Calculated properties

ScAgZn2 (space group F-43m), (110) surface, 11.3 Å film
functional: HSE03
remark: doubtful
DOS within ~0.2 eV of E_F: 0.431 states/eV per atom

In5S7 (space group C2/m), neutral In vacancy (site 3 of 3), 36-atom cell
functional: SOGGA
DOS within ~0.4 eV of E_F: 0.083 states/eV per atom

ThRh4B4 (space group P42/nmc, no. 137), Ba replacing Th, 1-in-4 replacement
functional: r²SCAN+SOC
DOS within ~0.4 eV of E_F: 0.415 states/eV per atom

AcOCl (actinium oxychloride) (space group P4/nmm, no. 129), (100) surface plane, t_film = 4.2 Å
functional: optPBE-vdW
CBM depth below vacuum: 2.7 eV

Al4Ir2RhTi (space group R-3m, no. 166)
functional: PET-OMat-S (machine-learned potential)
remark: not the ground state; without LO-TO splitting
ω_max(Γ): 357 cm^-1

Pd2Sc3 (space group P4/mbm, no. 127), (100) surface plane, t_film = 10.9 Å
functional: MS1
electron work function: 3.6 eV

rock-salt indium mononitride, Nb(In), 1-in-16 replacement
functional: HSE06 hybrid DFT
calculated widest band gap in the vicinity of the Fermi level: 0.927 eV
calculated electronic gap between occupied and empty levels: 0.000 eV
experiment: undoped InN (P63mc): band gap 0.67 eV

Ir6TaZr (space group P4/mmm, no. 123)
functional: r2SCAN meta-GGA
length of lattice vector a: 5.557 Å
length of lattice vector c: 3.919 Å

Br5PRb2, film with its surfaces parallel to the (100) planes, film thickness ~12 Å, plane indexed on the ordered lattice, Cl replacing the outermost Br atoms
functional: r2SCAN meta-GGA
CBM depth below vacuum: 3.1 eV

CoGeSn (space group F-43m, no. 216)
functional: r2SCAN meta-GGA
calculated energy band gap: 0.0 eV

ordered Cd0.8Zn0.2O (space group R3m, no. 160), (11-20) surface plane, t_film = 7.0 Å
functional: r2SCAN meta-GGA
surface energy σ: 0.8 J/m^2

CaCo2NSi2 (space group I4/mmm, no. 139), (100) surface plane, t_film = 3.7 Å
functional: r2SCAN meta-GGA
surface energy σ: 1.8 J/m^2

AsSSi, Va(As)× in a sheet, calculated in a cell of 36 atoms
functional: HSE12s
CBM depth below vacuum: 4.8 eV

NiAs-type titanium(II) selenide, Y(Ti), 1-in-18 replacement
functional: r2SCAN meta-GGA
substitutional energy: -0.6 eV

CrB (space group Cmcm), (100) surface, 8.7 Å film
functional: DFT (PBEsol)
electron work function: 4.7 eV
experiment: CrB (Cmcm): work function 3.03 eV (298 K)

Ge2LaNi (space group Pnma, no. 62), (001) surface plane, t_film = 10.5 Å
functional: r2SCAN meta-GGA
electron work function: 3.8 eV

Co2NiAg (space group I4/mmm), Ir substituting for Co, 1 in 18
functional: r2SCAN meta-GGA
substitutional energy: -0.1 eV

AsCaCu (space group P31m, no. 157), Va(As)× (next to 6 Ca and 3 Cu), 27-atom supercell, elemental reference states
functional: r²SCAN+D4
formation energy: 3.9 eV

MoNi2Si3 (space group Pmc2_1, no. 26), vanadium at the Mo position, 1-in-4 replacement
functional: DFT-LDA
remark: doubtful: it includes the strain energy of another functional's geometry
substitutional energy: 0.1 eV

CaGa2PdPt (space group P4/nmm, no. 129), (100) surface plane, t_film = 8.2 Å
functional: DFT (PBEsol)
DOS within ~0.2 eV of E_F: 0.450 states/eV per atom

WO3 (space group P4/nmm), Ir substituting for W, 1 in 8
functional: r2SCAN meta-GGA
substitutional energy: 7.8 eV

Ca4Cu3Zn (space group Pmm2, no. 25), Cu(i)×, 32-atom supercell, elemental reference states
functional: rev-vdW-DF2
remark: doubtful: it includes the strain energy of another functional's geometry
formation energy: 0.7 eV

D022 niobium trialuminide (space group I4/mmm, no. 139)
functional: AM05
DOS within ~0.4 eV of E_F: 0.178 states/eV per atom

Cs2Se3 (space group Cmc2_1, no. 36)
functional: r2SCAN meta-GGA
conduction-band effective mass: 0.53 m_e